Calculated properties

1. SnSi11 in R3: LDA elastic constant C33 203.0 GPa, elastic constant C44 44.60 GPa
2. InScO3 in P63/mmc: GGA-PBEsol lowest optical phonon at the zone centre (negative if imaginary) 69.31 cm⁻¹, mean electronic relative permittivity 4.680